First-principles data

| Compound | Symmetry | Case | Theory | Remark | Result |
|---|---|---|---|---|---|
| Hf(NEtMe)4 adsorbed on bare TiN(111), ending in Ti | - | coverage 0.68 per nm², intact | r2SCAN+rVV10 | this method missed its lab check; the slab's magnetism is unchecked; the slab's magnetism is probably much exaggerated; at best metastable, as a reacted form is lower in r2SCAN+rVV10 | E<sub>slab</sub>+ads − E<sub>slab</sub> − E<sub>ads</sub>,free -3.08 eV |
| a single Bi adatom on bare GaN(10-10) | - | - | transition-state theory on PBEsol with r2SCAN+rVV10's prefactor | the same calculation in r2SCAN+rVV10 missed its lab check on barriers | hopping rate per path in the second easiest direction at 25 °C 7.4e-12 s⁻¹; hopping rate per path in the second easiest direction at 100 °C 5.3e-07 s⁻¹; hopping rate per path in the second easiest direction at 250 °C 0.18 s⁻¹; hopping rate per path in the second easiest direction at 400 °C 210 s⁻¹ |
| bare NiAl(110) | - | Nb atom (bonded to 5 Cl, and to Ni of the surface) of intact adsorbed NbCl5, coverage 1.08 per nm² | PBEsol ΔSCF on r2SCAN+rVV10 geometries | not checked against measurements; about the mean of a spin-split line; less sure for a transition metal in a compound | E<sub>B</sub>(Nb 3d5/2) + Φ(adsorbate-free surface) − E<sub>B</sub>(Nb 3d5/2 of Nb bonded to 5 Cl in gas-phase NbCl<sub>5</sub>) -5.22 eV |
| β-Ga2O3 | C2/m | Al on Ga's site next to In on Ga's site, charge 0, on the Ga site with 6 O at 1.94 to 2.07 Å, atom: In with 6 O at 2.07 to 2.21 Å, part of the defect | PBEsol ΔSCF on r2SCAN geometries | such values missed their lab check, which had only other elements | In 3d core-level binding energy shift relative to substitutional In on the Ga site in charge state 0 0.03 eV |
| the reaction AlH2I* → AlHI* + H* on Al-terminated D023-ZrAl3(110) | - | - | harmonic transition-state theory on RPBE//rev-vdW-DF2 | - | lg(k<sub>fwd</sub>/s⁻¹) at 200 °C 10.1; lg(k<sub>fwd</sub>/s⁻¹) at 300 °C 10.7; lg(k<sub>fwd</sub>/s⁻¹) at 400 °C 11.1; log10 of the backward rate constant in site⁻¹ s⁻¹ at 300 °C and unit coverages 11.6; log10 γ at 300 °C, γ = reaction probability per gas-surface collision 0.0 |
| inward diffusion of N at the Pt(111) surface | - | the most weakly bound atom of an adsorbed layer of 10.6 N atoms/nm² (5 per cell), with the others left on the surface, from its most stable site on the surface to that up to 2.15 Å deep | r2SCAN+rVV10 + harmonic transition-state theory on rescaled rev-vdW-DF2 geometries and vibrations | not checked against measurements; metastable, as a structure with two adatoms bonded lies lower | log₁₀(k/s⁻¹) at 200 °C -4.5; log₁₀(k/s⁻¹) at 300 °C -1.4; log₁₀(k/s⁻¹) at 400 °C 0.7 |
| XeF<sub>2</sub> on an otherwise clean Pd(111) surface | - | molecular adsorption, coverage 0.95 nm⁻² | r2SCAN+rVV10 | at best metastable, as a reacted form is lower in r2SCAN+rVV10 | Q<sub>Bader</sub>(adsorbate), net -0.27 e; adsorption-induced work function change 0.58 eV |
| a shorted capacitor of polar (Pca21) Hf0.5Zr0.5O2 (001) between Cu(001) electrodes | - | 8 cation planes thick, ordered alloy, fcc Cu strained to fit the film, abrupt single-domain model, polarization counted from cubic fluorite | RPBE on r2SCAN+rVV10 geometries | not checked against measurements | E<sub>⊥</sub> in the film (normal to the film plane, negative if opposing P) 1.9 MV/cm |
| monoclinic HfO<sub>2</sub> | P2<sub>1</sub>/c, #14 | calcium-niobium pair (Ca<sub>Hf</sub>–Nb<sub>Hf</sub>), charge 0, spin 1/2, about C1 symmetry, nucleus: Ca with 7 O at 2.21 to 2.40 Å, part of the defect, 2.27 Å from the atom with the most spin | DD-PBE0 on HSE06 geometries | this charge is never the stable one; the isotropic part lacks core polarization | A<sub>iso</sub>(⁴³Ca) 0.96 MHz; anisotropic ⁴³Ca hyperfine constant b (A∥ = a + 2b) -0.49 MHz |
| 4H-SiC | P6<sub>3</sub>mc, #186 | beryllium-magnesium pair (Be<sub>Si</sub>–Mg<sub>Si</sub>), 4H polytype, charge 0, spin 1, on the hexagonal site of Si and the hexagonal site of Si, about C1 symmetry, nucleus: C with 3 Si at 1.86 to 1.90 Å, 5.52 Å from the atom with the most spin | r2SCAN on HSE06 geometries | may be spin-contaminated; in a test radical the isotropic part was over 25% off the all-electron value | carbon-13 contact hyperfine coupling -25.6 MHz; dipolar ¹³C hyperfine coupling constant T (A∥ = a<sub>iso</sub> + 2T) -12.2 MHz |
| Ir | Fm-3m, #225 | Ar–vacancy complex | RPBE on rescaled r2SCAN geometries | not checked against measurements; the small cell strains the interstitial, raising its energy | log10 of the vacancy concentration per host atom required to trap 50% of the Ar at 100 °C -116.2; log10 of the vacancy concentration per host atom required to trap 50% of the Ar at 400 °C -64.7; log10 of the vacancy concentration per host atom required to trap 50% of the Ar at 800 °C -40.8 |
| Rh(PF<sub>3</sub>)<sub>4</sub> + H<sub>2</sub>O abstraction channel of the gas-phase RhH(PF<sub>3</sub>)<sub>4</sub> + OH reaction | - | - | PW6B95-D3(BJ)//ωB97X-D3(BJ) | the same calculation in ωB97M-V missed its lab check on transition metals' reaction enthalpies | enthalpy change from reactants to products at 298 K -177.3 kJ/mol |